First-principles data

Ti<sub>8</sub>TaNb<sub>2</sub> (No. 12) | r²SCAN | free-carrier plasma frequency: 2.70 eV | root mean square (RMS) electron velocity on the Fermi surface: 2.05 ×10⁵ m/s | ρλ: 15.1 ×10⁻¹⁶ Ω m² | lowest Drude plasma frequency: 2.51 eV | Drude plasma energy (maximum over directions): 2.90 eV | ρλ along the most favorable axis: 13.7 ×10⁻¹⁶ Ω m²